Formula, Space group, System, Functional, Remark, E_surf [J/m^2]
Y3PdAg2, "P-3m1, #164", "(11-20) surface plane, d_slab = 7.5 Å", HSEsol, doubtful: it includes the strain energy of another functional's geometry, 1.15
Mg2La3Au3Sn, "Amm2, #38", "(010) surface plane, d_slab = 19.6 Å", r²SCAN+SOC, doubtful: it includes the strain energy of another functional's geometry, 1.18
RuCuAl3, "I4mm, #107", "(110) surface plane, d_slab = 6.6 Å", PBEsol, -, 1.44
ordered ZrIn0.5Al0.5, "Pmmm, #47", "(110) surface plane, d_slab = 5.0 Å", PBEsol, -, 1.59
SrAuP, "Immm, #71", "(100) surface plane, d_slab = 4.3 Å", PBEsol, -, 0.91
V5Mo2, "C2/m, #12", "(100) surface plane, d_slab = 13.4 Å", LDA, doubtful: it includes the strain energy of another functional's geometry, 3.32
CdZn2Se3, "P31m, #157", "(10-10) surface plane, d_slab = 12.2 Å", r²SCAN+D3(BJ)-ATM, -, 0.44
KTlCdSnTe4, "I222, #23", "(010) surface plane, d_slab = 4.2 Å", HSE06, -, 0.16
Sc3Ga4Ge2, P-62m, "(10-10) surface, 17.8 Å film", r²SCAN+SOC, doubtful: it includes the strain energy of another functional's geometry, 0.97
PbCdOCl2, "P2_1/c, #14", "(010) surface plane, d_slab = 18.1 Å", HSE06, -, 0.14
rock-salt PuTe, -, "(110) surface plane, d_slab = 6.5 Å", LDA, doubtful: it includes the strain energy of another functional's geometry, 1.09
SrAg5In, "I-4m2, #119", "(100) surface plane, d_slab = 7.2 Å", r²SCAN+D4, -, 0.98
PdNi5, "P-6m2, #187", "(11-20) surface plane, d_slab = 3.8 Å", PBEsol, -, 2.33
RuCo2Al, "Fm-3m, #225", "(110) surface plane, d_slab = 4.1 Å", PBEsol, -, 2.31
CaFeCoC2, "I-4m2, #119", "(100) surface plane, d_slab = 8.5 Å", MACE-MPA-0 (machine-learned potential), -, 1.88
Sr2As, "I4/mmm, #139", "(100) surface plane, d_slab = 7.1 Å", PBEsol+D3(BJ), doubtful: it includes the strain energy of another functional's geometry, 0.77